First-principles data

CuGa3P2Se2 (P-4m2) by r2SCAN+rVV10 -> density 4.92 g/cm³, formation energy ΔEcp relative to the most competing phases 8 meV per atom, cohesive energy (E_coh) 3.75 eV per atom
GaPSe2S2 (P222) by G0W0 with the Bethe-Salpeter equation (from r2SCAN) (remark: estimated for the indirect exciton, with the direct one at 2.46 eV) -> calculated optical bandgap at the G0W0/BSE level 2.20 eV
2H-BaCoO3 (P63/mmc) by r2SCAN, under hydrostatic pressure -> bulk modulus B under hydrostatic conditions 101 GPa
CaPtSi (Pnma) by r2SCAN meta-GGA -> volume per atom 18.6 Å3/atom
Zr3Te2 (I4/mmm) by r2SCAN meta-GGA (remark: the crystal is unstable) -> energy liberated on incorporation of H2 2.11 eV per molecule
Mg2Si5N8 (Cc) by r2SCAN+rVV10 -> bulk modulus 166 GPa
Cs2O2 (Immm) by r2SCAN meta-GGA -> density 4.70 g/cm³, formation energy ΔEcp relative to the most competing phases -81 meV per atom, cohesive energy (E_coh) 2.91 eV per atom [expt.: density = 4.7 g/cm³ (orthorhombic)]
Lu6Ni2Ga (Immm) by r2SCAN meta-GGA -> E_f -0.40 eV per atom